Simulation summary

Ge4 Ir2 Ni1 (C2/m), (001) surface, 11.1 Å thin film / MACE-MPA-0 (machine-learned potential) / surface energy 1.19 J/m2